Simulation summary

| Compound | System | Theory | Remark | Result |
|---|---|---|---|---|
| reaction Ru(C6H6)(chd)* → Ru(C6H6)* + chd* on Ru(10-15) precovered with 1.2 chd per nm² | 1.69 nm² cell, chd: 1,3-cyclohexadiene | RPBE//rev-vdW-DF2 | DFT didn't follow the whole path | energy of the transition state relative to the gas-phase reactant 0.05 eV |
| the reaction Rh(acac)(CO)2* → Rh(CH3C(O)CHC(CH2)O)(CO)2* + H* on Rh(111) precovered with 15.9 Zn per nm² | 1.57 nm² cell, acac: acetylacetonate | RPBE//rev-vdW-DF2 | - | energy of the transition state relative to the gas-phase reactant 2.50 eV |
| the reaction MoO2I2* → MoO2I* + I* on Mo(321) precovered with 5.4 I per nm² | 1.11 nm² cell | rev-vdW-DF2 | this method missed its lab check on clean surfaces' barriers; the saddle has no imaginary mode on a rigid slab; the layer rearranges into a higher form than its reference, and a lower one may exist | energy of the transition state relative to the gas-phase reactant -2.66 eV; energy of the transition state less that on the clean surface, both relative to the gas 4.21 eV |
| SiHCl3* dissociation to SiCl3* and H* on the Co/Si-terminated CoSi(100) surface at a preadsorbed PF3 coverage of 4.3 nm⁻² | cell cross-section 1.17 nm^2 | RPBE//rev-vdW-DF2 | - | energy of the transition state relative to the gas-phase reactant 1.53 eV |